ordered Mg<sub>0.8</sub>Zn<sub>0.2</sub>S in R3m (+1.5% [11-20] uniaxial strain, lateral dimensions fixed) was studied in LAK, where its calculated band gap equals 3.6 eV.
Within r²SCAN, In<sub>2</sub>S in Fmm2 is found to have a density of 5.493 g/cm³, a mean distance to the nearest neighbour of 2.799 Å, a lattice constant a of 4.130 Å, a lattice constant b of 12.15 Å, a lattice constant c of 6.305 Å and a mean distance from the S site to its 6 nearest neighbours of 2.853 Å. As measured, In2S (phase not stated) has a density of 5.87 g/cm³.